DFT results

crystal & symmetry & case & theory & remark & energy of defect formation with the Fermi level at the gap centre [eV] \\
\hline
BaGa$_{2}$Si$_{2}$O$_{8}$ & No. 15 & Sn replacing Ga, Wyckoff site 8f, x = 0.08, y = 0.12, z = 0.53, optimal growth conditions for forming this defect & r2SCAN with HSE06 band edges & further charges may be stable & 0.61 \\